Simulation summary

Cu (701) surface [Fm3̄m, no. 225], miscut from (100), without reconstruction by RPBE on rescaled PBEsol geometries (remark: not checked against measurements) -> surface formation energy 1.29 J/m²; vs experiment: Cu (Fm-3m): mean surface energy = 1.78 J/m²
acetic acid adsorbed on Si(100)-(2×1), with one OH and one H on each dimer, and every OH on the same side of the row, molecularly adsorbed at 0.85 per nm² by rev-vdW-DF2//r2SCAN+rVV10 (remark: not checked against measurements; at best metastable, as a reacted form is lower in r2SCAN+rVV10) -> adsorption energy, negative when adsorption is favourable -0.74 eV
the reaction Ti(NH3)Br3* → TiBr3* + NH3* on N/Ti-terminated TiN(100) by harmonic transition-state theory on RPBE//rev-vdW-DF2 (remark: a lower minimum than the products' lies just after the saddle) -> log10 of the reverse rate constant in s⁻¹ at 300 °C, per site at unit coverages 7.5
model native oxide of Mo: a-MoO₃, 4.1 OH nm⁻², reaction C6H11O* + H* → C6H12O at a full inhibitor layer of 3-hexyne (bound by hexyne + H* → C6H11*; 2.7 per nm²), 1.46 nm² supercell by transition-state theory on optB88-vdW//r2SCAN+rVV10 (remark: r2SCAN+rVV10 missed its lab check on layers' densities and losses; one patch of a glass that a learned potential made; the reference surface relaxed to a lower form) -> activation energy of the forward reaction from the local Arrhenius slope at 250 °C 1.17 eV, log10[k₊ (s⁻¹)] for the forward reaction at 250 °C 1.7, log10 of the rate constant of the reverse reaction in s⁻¹ at 250 °C 9.6, Arrhenius activation energy for desorption of the gaseous product at 250 °C 1.96 eV, log10 of the rate coefficient for desorption of the gaseous product in s⁻¹ at 250 °C -0.1